First-principles data

When a free-standing HfO2 slab (parent phase: polar orthorhombic Pca21, orientation: (110), cation layers: 8) (polar axis ∥ c, biaxial strain ε = +3%, uncapped) is calculated with r2SCAN on r2SCAN+rVV10 geometries (remark: not checked against measurements), the specific surface energy (mean of both faces, relative to the equally strained crystal) is 1.66 J m-2, the E − E_bulk(monoclinic P21/c, unstrained) is 629.4 meV per cation, the ΔE_bulk of the parent crystal at the same strain vs. the strain-free m-phase (P21/c) is 127.9 meV per cation and the absolute vacuum-level difference between the two surfaces is 0.00 eV.
We ran r2SCAN on r2SCAN+rVV10 geometries on a free-standing Hf0.5Zr0.5O2 slab (parent phase: polar orthorhombic Pca21, orientation: (111), cation layers: 3) (polarization along the c axis, alternating Hf/Zr layers, OH⁻ added to the positive side and H⁺ to the negative side, 1 of each per 45 Å² surface cell) (remark: not checked against measurements) and found that its specific surface energy (mean of both faces, relative to the crystal and free H2O at 0 K) is 1.02 J m-2, its E_form from bulk monoclinic P21/c and free molecular H2O at 0 K is 534.1 meV per cation, its bulk energy of the parent phase with respect to monoclinic P21/c bulk is 54.6 meV per cation and its E_ads per charge pair put on the faces of the bare film by taking up H2O (negative if favourable) is -1.915 eV.
When an m-ZrO2 (100) slab in vacuum (P21/c, 8 cation layers) (clean slab) is calculated with r2SCAN+rVV10 (remark: not checked against measurements), the specific surface energy (mean of both faces) is 1.95 J m-2, the ΔE_tot w.r.t. the bulk P21/c phase is 421.7 meV per cation and the absolute vacuum-level difference between the two surfaces is 0.00 eV.